Simulation summary

Compound; Symmetry; Case; Functional; Remark; d(Pt–Si) for the 3 closest Si atoms [Å]; d(Pt–Ge) for the 3 closest Ge atoms [Å]
zinc blende Ge0.5Si0.5; F-43m; platinum interstitial (Pt_i), ordered host, defect in charge state 0; DFT-HSE06; from a small supercell, whose images affect the defect strongly; 2.39; 2.51